Computed values

Task: estimate the r2SCAN meta-GGA result for HfNi2Si2 [#139].
Answer: resistivity ρ at 300 K 12.1 μΩ·cm

Task: estimate the DFT-LDA result for Cd3Se2Te [#44].
Answer: mean atomic volume 28.9 Å³/atom

Q: What does r2SCAN meta-GGA give for SrAl4S7 [C2/c] (-2% uniaxial strain along [010])?
A: The static k value is 8.9.

Q: What does HSE06 hybrid DFT give for NaPbTlBr6 [#149]?
A: The lowest q = 0 optical phonon frequency ν_opt (minus sign if imaginary) is 14.31 cm-1.

Task: estimate the r2SCAN meta-GGA result for Li2LaAlO4 [#121] (+0.8% (110) biaxial strain).
Answer: mean atomic volume 11.3 Å³/atom

Task: estimate the PET-OMat-S+D3(BJ) (machine-learned potential) result for NaAu3ZrSe4 [P-43m].
Answer: G_Hill 3.84 GPa, polycrystalline Young's modulus (Hill) 11.19 GPa, elastic tensor component C11 62.75 GPa, elastic tensor component C12 33.28 GPa, elastic tensor component C44 0.81 GPa and Poisson's ratio (Voigt–Reuss–Hill average) 0.457

Q: What does HISS give for GaPSSe3 [#1] (+1.5% (001) biaxial strain)?
A: The calculated band gap is 3.04 eV.

Task: estimate the LAK result for Ta2TiN3 [#38].
Answer: N(E) within ~0.2 eV of EF 0.500 states/eV per atom

Task: estimate the mBEEF result for Sr2CaRuO6 [I4/m].
Answer: N(E) within ~0.2 eV of EF 0.278 states/eV per atom, spin polarization near EF 99.98 % and max. atomic spin moment ms 1.388 μB

Task: estimate the PET-OMat-S (machine-learned potential) result for Ga5N2P2As [R3m].
Answer: compression modulus 85 GPa

Task: estimate the r2SCAN meta-GGA result for LaTe2 [#12] (-0.75% [100] uniaxial strain) (remark: doubtful).
Answer: static k value 23.5

Q: What does r2SCAN meta-GGA give for CsRb3TeHI [Imm2]?
A: The maximum zone-centre vibrational frequency of the computational cell is 712.2 cm-1 and the Cs4TeHI–Rb4TeHI mixing energy (I4mm endmembers as reference) is 20.08 meV/atom.

Q: What does r2SCAN meta-GGA give for ordered Hg0.25Mg0.75O [#115]?
A: The effective mass of electrons is 0.34 m_0.

Q: What does HSE06+D3 give for AuS2I [C2221]?
A: The mean atomic volume is 29.6 Å³/atom.

Q: What does r2SCAN meta-GGA give for BeO [P42/mnm]?
A: The E − EZB is 7.45 meV/atom.

Task: estimate the DFT-LDA result for Hg2Zn4S3Se3 [#156].
Answer: mean atomic volume 22.0 Å³/atom

Task: estimate the DFT (PBEsol) result for YScCu2O2Te2 [#99] (remark: without LO-TO splitting).
Answer: maximum zone-center phonon frequency (no LO-TO splitting) 502 cm-1

Task: estimate the DFT (PBEsol) result for Hg4SnS4Te [#160].
Answer: mean atomic volume 22.1 Å³/atom

Q: What does DD-r2SCANH give for TiRuTe [#216]?
A: The calculated band gap is 1.33 eV.

Task: estimate the PET-MAD-S 1.6 (machine-learned potential) result for CaInSnH [P3m1] (remark: without LO-TO splitting).
Answer: maximum zone-center phonon frequency (no LO-TO splitting) 1246 cm-1

Q: What does r2SCAN meta-GGA give for Ba2HgO2Cl2 [#12] (remark: doubtful: two programs disagree under PBEsol)?
A: The unit-cell edge length a is 11.99 Å.

Task: estimate the MACE-MPA-0 (machine-learned potential) result for AlNbO4 [#216].
Answer: mean atomic volume 24.4 Å³/atom

Task: estimate the r2SCAN+SOC result for Pd5Ni [#123].
Answer: net spin moment 0.42 μ_B/atom

Task: estimate the DFT (PBEsol) result for MgMoIr2 [P4/mmm].
Answer: unit-cell edge length a 2.839 Å, c-axis length 7.320 Å, density ρ 14.20 g/cm3 and average nearest-neighbor distance 2.697 Å